When La6InGa [P-6m2] is calculated with PET-MAD-S 1.6 (machine-learned potential) (remark: without LO-TO splitting), the highest optical phonon frequency at Γ is 127 cm⁻¹.

We ran PET-OMat-S (machine-learned potential) on Pb3Ge3Si2 [R3m] (remark: without LO-TO splitting) and found that its highest optical phonon frequency at Γ is 385 cm⁻¹.